DFT results

r²SCAN+rVV10 gives Fm-3m NaCl(100) on P-4m2 InGaP2(001) [zincblende (100)] an interface separation energy of 0.518 J/m², a minimum interfacial distance of 2.96 Å and an interfacial dipole energy of -1.21 eV.
r²SCAN+rVV10 gives P63/mmc La(0001) deposited on Pm-3m HfRu(110) an interface separation energy of 2.88 J/m², a minimum interfacial distance of 2.64 Å and a contact potential difference Φ(La) − Φ(HfRu) of -1.04 eV.
r²SCAN+rVV10 gives Cmcm YBO3(100) deposited on Fm-3m SrS(100) an interface separation energy of 0.993 J/m², a minimum interfacial distance of 2.59 Å and an interfacial dipole energy of -0.0179 eV.
DFT (r2SCAN) gives CuGe (Imma) a crystal density of 7.40 g/cm^3, an E_hull (compound itself excluded from the hull) of 133 meV per atom, a cohesive energy per atom of 3.75 eV/atom and a DOS at the Fermi level of 0.25 per eV per atom.
r²SCAN+rVV10 with HSE06 band edges predicts that an Amm2 BaTiO3(010)/P2/c GdTaO4(001) stack (remark: 4f levels left out) has a valence band offset (BaTiO3 relative to GdTaO4) of -0.258 eV and a conduction band offset (BaTiO3 relative to GdTaO4) of -2.35 eV.
DFT (r2SCAN) predicts that pyrochlore Sn2Bi2O7 (Fd-3m) has a formation energy per atom of -1.61 eV/atom.
r²SCAN+rVV10 with HSE06 band edges gives a Pmn21 Cu2ZnSiS4(010)/R-3m KPrS2(0001) stack (remark: 4f levels left out) a valence band offset (Cu2ZnSiS4 relative to KPrS2) of -2.28 eV and a conduction band offset (Cu2ZnSiS4 relative to KPrS2) of -2.66 eV.
r²SCAN+rVV10 with HSE06 band edges gives Pnma Mg2SiO4(100) on P63/mmc WSe2(0001) a valence band offset (Mg2SiO4 relative to WSe2) of -1.28 eV and a conduction band offset (Mg2SiO4 relative to WSe2) of 4.09 eV.
r²SCAN+rVV10 predicts that Pnma AlO2H(100) deposited on Fd-3m Ge(100) has an interface separation energy of 0.556 J/m², a minimum interfacial distance of 2.15 Å and an interfacial dipole energy of -0.918 eV.
r²SCAN+rVV10 with HSE06 band edges gives Re(0001) on TiO2(001) (anatase structure) an n-type Schottky barrier of 0.226 eV.
r²SCAN+rVV10 with HSE06 band edges gives a R-3m BaTiF6(01-12)/P42/mcm AgTaF6(110) stack a valence band offset (BaTiF6 relative to AgTaF6) of -2.31 eV and a conduction band offset (BaTiF6 relative to AgTaF6) of -0.866 eV.
DFT (r2SCAN) predicts that Zn3Ni2Ti3 (P4/mmm) has a crystal density of 6.73 g/cm^3, an E_hull (compound itself excluded from the hull) of 102 meV per atom, a cohesive energy per atom of 3.73 eV/atom and a DOS at the Fermi level of 0.62 per eV per atom.